{"compound": "Mg24Zn7TiS32", "space_group": "Pm-3m", "system": "interstitial H", "method": "DFT-PBEsol", "binding energy for single-H insertion [eV]": -0.69, "volume occupied by a single inserted H atom [Å^3]": 12.9, "change in the cell's net magnetic moment due to a single hydrogen interstitial [Bohr magnetons]": 0.00}
{"compound": "monoclinic Li4Ca3Si2N6", "space_group": "C2/m, monoclinic", "method": "r2SCAN+U ΔSCF, scaled to measurement", "estimated E_abs (Ce³⁺, lowest 4f→5d) [eV]": 1.69}
{"compound": "tetragonal ReRuAlSi2", "space_group": "I4mm, tetragonal", "method": "DFT-PBEsol", "shear modulus G [GPa]": 144, "modulus of elasticity in tension [GPa]": 357}
{"compound": "trigonal Sm2Mg2NiCuBi4(11-20)", "space_group": "P3m1, trigonal", "method": "RPBE", "remark": "relaxed again to a volume 12% larger than its try's", "hydrogen adsorption energy calculated with the RPBE functional [eV]": -0.12}